First-principles data

1. gas-phase abstraction reaction of O atoms with IrH(CO)4 to give Ir(CO)4 and OH: PBE0-D3(BJ)//ωB97X-D3(BJ) (remark: the same calculation in ωB97M-V missed its lab check on activation energies; strong spin-orbit coupling is left out) ΔH‡(298 K) relative to separated reactants on the triplet surface -11.4 kJ mol⁻¹
2. the gas-phase addition OsO4 + SiH2Cl2 → OsO3(SiH2ClO)Cl: PBE0-D3(BJ)//ωB97X-D3(BJ) (remark: not checked against measurements) enthalpy barrier at 298 K with respect to the free reactants on the singlet potential energy surface 101.6 kJ mol⁻¹
3. gas-phase protolysis Sc(Me-amd)Cp2 + HI → Sc(Me-amd)CpI + CpH, Me-amd: N,N'-dimethylacetamidinate: ωB97M-V//ωB97X-D3(BJ) (remark: this method missed its lab check on activation energies) enthalpy barrier at 298 K with respect to the free reactants on the singlet potential energy surface 42.6 kJ mol⁻¹
4. the gas-phase protolysis Ga(C2H5)3 + CH3C(O)OH → Ga(CH3C(O)O)(C2H5)2 + C2H6: ωB97M-V//ωB97X-D3(BJ) (remark: this method missed its lab check on activation energies) enthalpy barrier at 298 K with respect to the free reactants on the singlet potential energy surface -38.2 kJ mol⁻¹